## thermal ALD of Rh on Rh(111) using Rh(CH2CHCH2)3 and H2O, doses: 10 Pa for 2 s then 100 Pa for 10 s, with 5 s purges
a mean-field microkinetic model on rev-vdW-DF2 (worse than guessing on published processes) results
remark: this model missed its lab check; the model has no sink for the precursor's carbon, so any that stays limits growth; no growth of Rh, with solid C favoured; that may be false, as this functional puts deposition too far uphill
net Rh growth per cycle (100 °C): 0.00 atoms/nm²
net Rh growth per cycle (200 °C): 0.0050 atoms/nm²